compound, symmetry, case, functional, result
Ag3 As1 O4, "P-43n, No. 218", "point defect Hg_Ag, doped with 8.33% mercury", DFT-r2SCAN, unit-cell edge length a 6.162 Å; average distance from the dopant site to its 4 nearest neighbors 2.397 Å; change in average atomic volume 1.108 %
ordered MgSe0.8Te0.2, "I-4m2, No. 119", -, DFT-HSE06, unit-cell edge length a 4.290 Å; c lattice constant 30.14 Å; theoretical density 3.383 g/cm³; ⟨dNN⟩ 2.606 Å; minimum atomic pair distance r_min 2.588 Å
bcc Fe, Im-3m, "Sc substituting for Fe, 1 in 32", DFT-r2SCAN, unit-cell edge length a 2.882 Å; average distance from the dopant site to its 8 nearest neighbors 2.586 Å; change in average atomic volume 2.005 %
Ga5 In3 S4 Se4, "P1, No. 1", -, rVV10, unit-cell edge length a 3.853 Å; b lattice parameter 6.699 Å; c lattice constant 16.50 Å
Ag1 Al1 Te2, "I-42d, No. 122", "point defect Pt_Ag, 1 of 8 replaced", DFT-r2SCAN, unit-cell edge length a 6.405 Å; c lattice constant 11.87 Å; average distance from the dopant site to its 4 nearest neighbors 2.663 Å; change in average atomic volume -1.087 %
Mn1 Rh2 S4, "I4_1/amd, No. 141", -, DFT-r2SCAN, unit-cell edge length a 7.078 Å; c lattice constant 10.01 Å
Fr3KBr4, Cmmm, -, DFT-HSE06, unit-cell edge length a 10.37 Å; b lattice parameter 14.61 Å; c lattice constant 5.157 Å; theoretical density 4.371 g/cm³; ⟨dNN⟩ 3.577 Å; Br–neighbour distance averaged over the 6 closest atoms 3.657 Å
Pt2 S1 Se7 V2, "Pm, No. 6", -, r²SCAN+D3(BJ), unit-cell edge length a 5.910 Å; b lattice parameter 3.574 Å; c lattice constant 11.91 Å
D022 NbAl3, -, "point defect Sc_Al (site 2 of 2), 1 of 27 replaced", DFT-r2SCAN, unit-cell edge length a 3.854 Å; c lattice constant 8.633 Å; average distance from the dopant site to its 12 nearest neighbors 2.876 Å; change in average atomic volume 1.663 %
As2 Cd1, "I4_122, No. 98", "point defect Ca_Cd, 1 of 16 replaced", DFT-HSE06, unit-cell edge length a 8.089 Å; c lattice constant 4.726 Å; average distance from the dopant site to its 4 nearest neighbors 2.888 Å; change in average atomic volume 1.074 %
Mn2Co21B6, Fm-3m, "Cu substituting for Co (3-fold site), 1 in 21", DFT-r2SCAN, unit-cell edge length a 10.44 Å; average distance from the dopant site to its 3 nearest neighbors 2.130 Å; change in average atomic volume 0.864 %
Br1 Co1 Se1, "P-1, No. 2", "point defect Bi_Se, 1 of 12 replaced", r²SCAN+rVV10, unit-cell edge length a 3.453 Å; b lattice parameter 6.196 Å; c lattice constant 6.250 Å; average distance from the dopant site to its 3 nearest neighbors 2.552 Å; change in average atomic volume 1.195 %